Calculated properties

## the gas-phase reaction Ni(CO)3(PEt3) → Ni(CO)2(PEt3) + CO
PBE0-D3(BJ) results
remark: this method missed its lab check
BDE at 298 K: 131.8 kJ/mol
ΔS(298 K, 1 bar) for the reaction: 176 J/(mol K)

## the gas-phase reaction CH3N(CH3)CH2CH2NCH2 → CH3N(CH2)CH3 + CH2NCH2
ωB97M-V//PBE0-D3(BJ) results
remark: not checked against measurements
ΔH_298K of reaction: 280.8 kJ/mol

## tetragonal titanium trialuminide in I4/mmm, tetragonal, Cu_Ti defect, D022 structure
r²SCAN results
relaxation volume V_rel calculated with a supercell of 256 lattice sites: -3.0 Å3
nearest defect atom–Al distance: 2.66 Å
net atomic charge of the Cu defect atom from Bader analysis: -0.72 e

## HfF4(100), ligand transfer F* + Hhfac → hfac* + HF, which hands hfac to a top Hf atom (originally bonded to 6 F), 1.52 nm² cell
transition-state theory on rev-vdW-DF2//r2SCAN+rVV10 results
remark: r2SCAN+rVV10 missed its lab check on barriers; the products lie above the transition state
log10 of the surface reaction rate constant in s⁻¹ at 150 °C, from the adsorbed state: 6.9
log10 of the surface reaction rate constant in s⁻¹ at 250 °C, from the adsorbed state: 8.0
log10 of the surface reaction rate constant in s⁻¹ at 350 °C, from the adsorbed state: 8.8

## pristine (110) facet of Ta, ordered monolayer of the thiol C12H26S (R-SH → RS* + ½ H2, R = dodecyl), 5.21 molecules per nm², 2 per cell
rev-vdW-DF2 results
remark: this kind of calculation missed its lab check; such tilts were far too large
average cant angle of the tails, measured from the surface normal: 26 deg

## elementary step CHCHC* + * → CHC* + CH* on Ru(0001)
harmonic transition-state theory on r2SCAN+rVV10//rev-vdW-DF2 results
remark: the same calculation in rev-vdW-DF2 missed its lab check on barriers
lg(k_fwd/s⁻¹) at 200 °C: 4.4
lg(k_fwd/s⁻¹) at 300 °C: 6.0
lg(k_fwd/s⁻¹) at 400 °C: 7.2
base-10 logarithm of the per-site reverse rate constant in s⁻¹ at 300 °C and unit coverages: 1.6

## non-crystalline In-Ga oxide of metal composition In:Ga = 1:5, O atom (bonded to 3 Ga; 1.86 Å from the defect) at interstitial H (charge -1; as a hydroxyl; nearest metals Ga at 2.5 Å, In at 2.6 Å, Ga at 2.7 Å, Ga at 3.0 Å and Ga at 3.1 Å)
r²SCAN results
remark: such values missed their lab check; a learned potential made the glass; metals trap two of the electrons, and in HSE06 such forms are almost never as stable as charge +1
¹⁷O NMR quadrupolar coupling parameter C_Q: 4.00 MHz
quadrupole asymmetry parameter η: 0.71

## amorphous In-Ga-Zn oxide (In:Ga:Zn = 5:1:6), In atom (with a share of the trapped electrons; neighbours O at 2.12, 2.14 and 2.25 Å; nearest metal In at 2.98 Å; 2.99 Å from the defect) at an O vacancy holding one H (charge -1; as H on metal; the missing O was bonded to 1 In, 1 Ga and 1 Zn; nearest metals Ga at 1.8 Å, Zn at 2.1 Å, In at 2.7 Å, In at 3.0 Å and Zn at 3.0 Å)
r²SCAN results
remark: such values missed their lab check, which had only other elements; a learned potential made the glass; it may ionize in a larger cell; metals trap two of the electrons, and in HSE06 such forms are almost never as stable as charge +1; includes a lasting rearrangement of the glass
¹¹⁵In NQCC (C_Q): 237 MHz
quadrupole asymmetry parameter η: 0.50